Calculated properties

- MgBr2 (P-3m1): r2SCAN+rVV10 single-axis rms displacement u_rms (Mg, 0 K) 0.062 angstrom, single-axis rms displacement u_rms (Br, 0 K) 0.048 angstrom
- BaTeSe (Cc): r2SCAN+rVV10 single-axis rms displacement u_rms (Ba, 0 K) 0.044 angstrom, single-axis rms displacement u_rms (Te, 0 K) 0.045 angstrom, single-axis rms displacement u_rms (Se, 0 K) 0.053 angstrom
- ScCrV2O6 (P1): r2SCAN+U single-axis rms displacement u_rms (Sc, 0 K) 0.040 angstrom, single-axis rms displacement u_rms (Cr, 0 K) 0.036 angstrom, single-axis rms displacement u_rms (V, 0 K) 0.037 angstrom, single-axis rms displacement u_rms (O, 0 K) 0.052 angstrom
- Ag3O (P-31m): r2SCAN single-axis rms displacement u_rms (Ag, 0 K) 0.042 angstrom, single-axis rms displacement u_rms (O, 0 K) 0.064 angstrom
- Ti3B2 (P4/mbm): r2SCAN single-axis rms displacement u_rms (Ti, 0 K) 0.039 angstrom, single-axis rms displacement u_rms (B, 0 K) 0.058 angstrom
- Hf2TiN (Immm): r2SCAN single-axis rms displacement u_rms (Hf, 0 K) 0.029 angstrom, single-axis rms displacement u_rms (Ti, 0 K) 0.041 angstrom, single-axis rms displacement u_rms (N, 0 K) 0.050 angstrom
- CsBa2SnS4Cl (I4/mcm): r2SCAN+rVV10 single-axis rms displacement u_rms (Cs, 0 K) 0.047 angstrom, single-axis rms displacement u_rms (Ba, 0 K) 0.041 angstrom, single-axis rms displacement u_rms (Sn, 0 K) 0.038 angstrom, single-axis rms displacement u_rms (S, 0 K) 0.060 angstrom, single-axis rms displacement u_rms (Cl, 0 K) 0.062 angstrom
- Cu2GeSeS2 (Imm2): r2SCAN single-axis rms displacement u_rms (Cu, 0 K) 0.053 angstrom, single-axis rms displacement u_rms (Ge, 0 K) 0.041 angstrom, single-axis rms displacement u_rms (Se, 0 K) 0.042 angstrom, single-axis rms displacement u_rms (S, 0 K) 0.050 angstrom
- LaBO3 (Pnma): r2SCAN single-axis rms displacement u_rms (La, 0 K) 0.033 angstrom, single-axis rms displacement u_rms (B, 0 K) 0.052 angstrom, single-axis rms displacement u_rms (O, 0 K) 0.060 angstrom
- Ba2Fe3O8 (P-1): r2SCAN+U single-axis rms displacement u_rms (Ba, 0 K) 0.038 angstrom, single-axis rms displacement u_rms (Fe, 0 K) 0.040 angstrom, single-axis rms displacement u_rms (O, 0 K) 0.059 angstrom
- Mg5ZnO6 (C2/m): r2SCAN single-axis rms displacement u_rms (Mg, 0 K) 0.047 angstrom, single-axis rms displacement u_rms (Zn, 0 K) 0.040 angstrom, single-axis rms displacement u_rms (O, 0 K) 0.051 angstrom
- Sr2CuO2Cl2 (I4/mmm): r2SCAN single-axis rms displacement u_rms (Sr, 0 K) 0.040 angstrom, single-axis rms displacement u_rms (Cu, 0 K) 0.039 angstrom, single-axis rms displacement u_rms (O, 0 K) 0.059 angstrom, single-axis rms displacement u_rms (Cl, 0 K) 0.057 angstrom
- YAlS3 (Pnma): r2SCAN single-axis rms displacement u_rms (Y, 0 K) 0.042 angstrom, single-axis rms displacement u_rms (Al, 0 K) 0.054 angstrom, single-axis rms displacement u_rms (S, 0 K) 0.050 angstrom
- SnVO(PO4) (P-1): r2SCAN+U single-axis rms displacement u_rms (Sn, 0 K) 0.041 angstrom, single-axis rms displacement u_rms (V, 0 K) 0.038 angstrom, single-axis rms displacement u_rms (P, 0 K) 0.039 angstrom, single-axis rms displacement u_rms (O, 0 K) 0.058 angstrom
- Cs2RuO4 (Pnma): r2SCAN single-axis rms displacement u_rms (Cs, 0 K) 0.050 angstrom, single-axis rms displacement u_rms (Ru, 0 K) 0.044 angstrom, single-axis rms displacement u_rms (O, 0 K) 0.082 angstrom
- LiCeO2 (P21/c): r2SCAN+U single-axis rms displacement u_rms (Li, 0 K) 0.085 angstrom, single-axis rms displacement u_rms (Ce, 0 K) 0.032 angstrom, single-axis rms displacement u_rms (O, 0 K) 0.059 angstrom